Calculated properties

Formula & Space group & Case & Theory & Remark & Result \\
\hline
FRb₃Te & Pm-3m & under biaxial strain of +1% in the (001) plane & r2SCAN meta-GGA & - & energy relative to the unstrained cell 0.958 meV/atom; mean in-plane stress, positive in tension 0.445 GPa \\
Sr2H4SeS3 & Cm & -3% uniaxial strain along [001], other dimensions held & rVV10 & - & energy relative to the unstrained cell 2.310 meV/atom; uniaxial stress, positive in tension -1.109 GPa \\
ordered Sn₀.₅Ge₀.₅ & P3m1 & under biaxial strain of +1.5% in the (11-20) plane & AM05 & - & energy relative to the unstrained cell 4.300 meV/atom; mean in-plane stress, positive in tension 1.608 GPa \\
10H-silicon carbide & P3m1 & under biaxial strain of +0.5% in the (10-10) plane & MEAM (force field) & - & energy relative to the unstrained cell 0.782 meV/atom; mean in-plane stress, positive in tension 2.394 GPa \\
IrKS₂ & R3m & under uniaxial strain of +1.5% in the [0001] direction & DFT-LDA & - & energy relative to the unstrained cell 1.148 meV/atom; uniaxial stress, positive in tension 1.287 GPa \\
chalcopyrite silver aluminum sulfide & - & under biaxial strain of +2.4% in the (001) plane & r2SCAN meta-GGA & - & energy relative to the unstrained cell 4.463 meV/atom; mean in-plane stress, positive in tension 1.403 GPa \\
HgP₂ & Pna2₁ & under uniaxial strain of +1.5% in the [001] direction & r2SCAN+D4+SOC & - & energy relative to the unstrained cell 1.116 meV/atom; uniaxial stress, positive in tension 1.074 GPa \\
AuCaSiZn₂ & I4mm & under uniaxial strain of -3.6% in the [100] direction & PET-OMAD-S (machine-learned potential) & - & energy relative to the unstrained cell 5.994 meV/atom; uniaxial stress, positive in tension -2.845 GPa \\
AlBaGaSe₄ & P4/nbm & under biaxial strain of -0.75% in the (001) plane & r2SCAN meta-GGA & - & energy relative to the unstrained cell 0.623 meV/atom; mean in-plane stress, positive in tension -0.461 GPa \\
ordered CdS₀.₂Te₀.₈ & R3m & +1.6% [1-100] uniaxial strain, lateral dimensions fixed & r2SCAN meta-GGA & - & energy relative to the unstrained cell 1.702 meV/atom; uniaxial stress, positive in tension 1.019 GPa \\
CdPd₇ & Fm-3m & under uniaxial strain of -1.2% in the [110] direction & MACE-MPA-0 (machine-learned potential) & - & energy relative to the unstrained cell 0.930 meV/atom; uniaxial stress, positive in tension -1.603 GPa \\
Al4SiC4 & P63mc & -1.5% biaxial strain in the (0001) plane & r2SCAN meta-GGA & - & energy relative to the unstrained cell 7.974 meV/atom; mean in-plane stress, positive in tension -7.842 GPa \\
AuBaNaSeTe & P2 & under uniaxial strain of -2.4% in the [010] direction & r2SCAN meta-GGA & - & energy relative to the unstrained cell 1.248 meV/atom; uniaxial stress, positive in tension -0.501 GPa \\
β-As2Te3 & R-3m & -0.8% biaxial strain in the (0001) plane & r2SCAN+D3(BJ) & - & energy relative to the unstrained cell 1.082 meV/atom; mean in-plane stress, positive in tension -0.785 GPa \\
Ag₂Al₂Mg & C2/m & +3.6% (001) biaxial strain, out-of-plane dimension fixed & DFT-LDA & doubtful & energy relative to the unstrained cell 31.66 meV/atom \\
ordered GaSe₀.₅S₀.₅ & R3m & under uniaxial strain of +1% in the [1-100] direction & SevenNet-l3i5+D3(BJ) (machine-learned potential) & - & energy relative to the unstrained cell 0.522 meV/atom; uniaxial stress, positive in tension 0.732 GPa \\
Al₂CuNiPt₂ & R3m & +4.5% [1-100]/[11-20] shear strain & PET-OMat-S (machine-learned potential) & - & energy relative to the unstrained cell 1.101 meV/atom; shear stress 0.442 GPa \\
ordered Sn₀.₇₅Ge₀.₂₅Se & Pm & under uniaxial strain of -1.5% in the [010] direction & rVV10 & - & energy relative to the unstrained cell 0.828 meV/atom; uniaxial stress, positive in tension -0.654 GPa \\
Al3NPAs & P3m1 & -1% uniaxial strain along [1-100] & PET-OMAD-S (machine-learned potential) & - & energy relative to the unstrained cell 0.537 meV/atom; uniaxial stress, positive in tension -0.956 GPa \\
open-framework silicon (Si24) & - & under uniaxial strain of -0.8% in the [010] direction & GFN1-xTB (tight binding) & - & energy relative to the unstrained cell 0.602 meV/atom; uniaxial stress, positive in tension -1.016 GPa \\
Ba₂LaNbO₆ & R-3 & under biaxial strain of +0.8% in the (0001) plane & GGA-PBEsol & - & energy relative to the unstrained cell 1.417 meV/atom; mean in-plane stress, positive in tension 1.797 GPa \\
AgCu₄Li₅ & Cmmm & under uniaxial strain of -0.75% in the [100] direction & MACE-MPA-0 (machine-learned potential) & - & energy relative to the unstrained cell 0.093 meV/atom; uniaxial stress, positive in tension -0.274 GPa \\
C₃Ge₂Si₅ & I-4m2 & +1.6% (001) biaxial strain, out-of-plane dimension fixed & GFN1-xTB (tight binding) & - & energy relative to the unstrained cell 7.576 meV/atom; mean in-plane stress, positive in tension 4.991 GPa \\
Al₂B₄Hf₃ & R32 & +1.6% [1-100] uniaxial strain, lateral dimensions fixed & PET-OMAD-S (machine-learned potential) & - & energy relative to the unstrained cell 3.206 meV/atom; uniaxial stress, positive in tension 5.156 GPa \\
Al₃AsP₂ & I-4m2 & under biaxial strain of +1% in the (001) plane & SCAN & - & energy relative to the unstrained cell 1.691 meV/atom; mean in-plane stress, positive in tension 1.300 GPa \\
zinc-blende GaN & F-43m & +3% uniaxial strain along [111], other dimensions held & GGA-PBEsol & - & energy relative to the unstrained cell 11.21 meV/atom; uniaxial stress, positive in tension 11.10 GPa \\
BeMgS₄Zn₂ & P-42m & under biaxial strain of -1% in the (100) plane & GGA-PBEsol & - & energy relative to the unstrained cell 1.119 meV/atom; mean in-plane stress, positive in tension -0.975 GPa \\
barium aluminum niobate (Ba₂AlNbO₆) & Fm-3m & under uniaxial strain of -1.2% in the [111] direction & PET-OMat-S+D3(BJ) (machine-learned potential) & - & energy relative to the unstrained cell 1.749 meV/atom; uniaxial stress, positive in tension -3.639 GPa \\
rubidium hexachlorozirconate (Rb₂ZrCl₆) & R-3 & under biaxial strain of +1.2% in the (11-20) plane & r2SCAN+D3(BJ) & - & energy relative to the unstrained cell 0.832 meV/atom; mean in-plane stress, positive in tension 0.384 GPa \\
CsY2TlSe4 & P-6m2 & -1% uniaxial strain along [0001] & MS-B86bl & - & energy relative to the unstrained cell 0.599 meV/atom; uniaxial stress, positive in tension -0.567 GPa \\
Al₃GaP₂Sb₂ & R3m & +1.2% [11-20]/[1-100] shear strain & DFT-LDA & - & energy relative to the unstrained cell 0.278 meV/atom; shear stress 0.366 GPa \\
Zr3Sc3Ru2Pd4 & I4/mmm & +1.6% biaxial strain in the (110) plane, other dimensions held & SevenNet-l3i5 (machine-learned potential) & - & energy relative to the unstrained cell 7.998 meV/atom; mean in-plane stress, positive in tension 4.192 GPa \\